{"compound": "orthorhombic rhodium monosilicide", "space_group": "Pnma, #62", "system": "one I atom captured by the Rh monovacancy", "method": "r2SCAN", "remark": "not checked against measurements; the lowest interstitial has a host atom off its site, which may take a high barrier to reach; the small cell strains the interstitial, raising its energy", "log10 of the vacancy concentration per host atom required to trap 50% of the I at 100 °C": -37.0, "log10 of the vacancy concentration per host atom required to trap 50% of the I at 400 °C": -20.6, "log10 of the vacancy concentration per host atom required to trap 50% of the I at 800 °C": -12.9}